Calculated properties

magnesium vanadium sulfide (Mg2VS3) in P-3m1, neutral vacancy on the vanadium sublattice (v_V), V-rich growth conditions; r2SCAN+rVV10; formation energy 1.24 eV
cesium silver tantalum telluride (Cs2AgTaTe4) in Fddd, neutral vacancy on the silver sublattice (VAg), Ag-rich growth conditions; r2SCAN+rVV10; formation energy 1.32 eV
B2 ScAl in Pm-3m, neutral vacancy on the scandium sublattice (VSc), Sc-rich growth conditions; r2SCAN meta-GGA; formation energy 1.37 eV
LiCd2In5As4Te4 in P-421m, neutral Cd vacancy, Cd-rich; r2SCAN meta-GGA; formation energy 1.67 eV
As2 Ca1 Cd2 Se2 Sr2 in R-3m, neutral vacancy on the selenium sublattice (VSe), Se-rich growth conditions; r2SCAN+rVV10; formation energy 5.19 eV
hafnium zirconium sulfide (HfZr2S6) in P-31m, neutral vacancy on the sulfur sublattice (VS), S-rich growth conditions; r2SCAN+rVV10; formation energy 3.75 eV
KBa6CaBi3Te3 in R3, neutral Te vacancy, Te-rich; r2SCAN+rVV10; formation energy 4.47 eV
V2MoO8 in Cmm2, neutral Mo vacancy, Mo-rich; r2SCAN+rVV10; formation energy 11.38 eV
Cs2CrO4 in Pnma, neutral O vacancy, O-rich; r2SCAN+U; formation energy 3.86 eV
Pt-In compound Pt3In5 in R-3m, neutral vacancy on the platinum sublattice (VPt), Pt-rich growth conditions; r2SCAN meta-GGA; formation energy 0.19 eV
magnesium aluminum nitride (MgAl4N4) in R-3m, neutral vacancy on the nitrogen sublattice (VN), N-rich growth conditions; r2SCAN meta-GGA; formation energy 4.93 eV
Ag11V12O36 in C2, neutral O vacancy, O-rich; r2SCAN meta-GGA; formation energy 0.65 eV
cesium barium zirconium oxide (CsBa6Zr7O21) in P2/m, neutral vacancy on the oxygen sublattice (VO), O-rich growth conditions; r2SCAN meta-GGA; formation energy 0.00 eV
Sr2ScSbO6 in P21/c, neutral O vacancy, O-rich; r2SCAN meta-GGA; formation energy 4.61 eV
Fe4Ni5Al10 in I4/m, neutral Fe vacancy, Fe-rich; r2SCAN meta-GGA; formation energy 0.16 eV
As1 K1 Mo2 O12 V2 in P-1, neutral vacancy on the molybdenum sublattice (v_Mo), Mo-rich growth conditions; r2SCAN+rVV10; formation energy 4.08 eV
zirconium rhenium nitride (Zr3ReN6) in Cmc21, neutral vacancy on the nitrogen sublattice (VN), N-rich growth conditions; r2SCAN meta-GGA; formation energy 1.48 eV
Zr-Rh-Cd-In compound Zr7RhCdIn in P4/mmm, neutral vacancy on the indium sublattice (VIn), In-rich growth conditions; r2SCAN meta-GGA; formation energy 4.14 eV
sodium silver manganese chloride (Na4Ag2MnCl8) in P4/nmm, neutral vacancy on the silver sublattice (VAg), Ag-rich growth conditions; r2SCAN+rVV10; formation energy 0.59 eV
scandium manganese nitride (ScMn2N) in P4/nmm, neutral vacancy on the nitrogen sublattice (VN), N-rich growth conditions; r2SCAN meta-GGA; formation energy 4.27 eV
HfTaC2 in R-3m, neutral C vacancy, C-rich; r2SCAN meta-GGA; formation energy 1.22 eV
As8 Ga1 O32 Sc7 in I-42m, neutral vacancy on the oxygen sublattice (VO), O-rich growth conditions; r2SCAN meta-GGA; formation energy 2.30 eV
copper mercury gallium sulfide (CuHg2GaS4) in I-42m, neutral vacancy on the copper sublattice (VCu), Cu-rich growth conditions; r2SCAN meta-GGA; formation energy 0.85 eV
Nb3Ge (niobium-germanium) in P42/n, neutral vacancy on the niobium sublattice (VNb), Nb-rich growth conditions; r2SCAN meta-GGA; formation energy 2.61 eV
NiTa2O6 in Pbcn, neutral O vacancy, O-rich; r2SCAN+U; formation energy 6.37 eV
Ba2ZnNiO5 in Amm2, neutral O vacancy, O-rich; r2SCAN meta-GGA; formation energy 1.20 eV
Hf3TaNi4InSn3 in P-42m, neutral Ni vacancy, Ni-rich; r2SCAN meta-GGA; formation energy 2.56 eV
cerium magnesium zirconium nitride (CeMgZr3N6) in Cmc21, neutral vacancy on the nitrogen sublattice (VN), N-rich growth conditions; r2SCAN meta-GGA; formation energy 1.53 eV
neodymium osmium boride (NdOsB4) in Pbam, neutral vacancy on the neodymium sublattice (VNd), Nd-rich growth conditions; r2SCAN meta-GGA; formation energy 4.71 eV
Cs3TaTe4 in Pnma, neutral Te vacancy, Te-rich; r2SCAN+rVV10; formation energy 3.23 eV
hafnium nitride (Hf8N5) in P-4m2, neutral vacancy on the nitrogen sublattice (VN), N-rich growth conditions; r2SCAN meta-GGA; formation energy 3.20 eV
Ag3Ge5P6 in I-43m, neutral Ag vacancy, Ag-rich; r2SCAN meta-GGA; formation energy 1.03 eV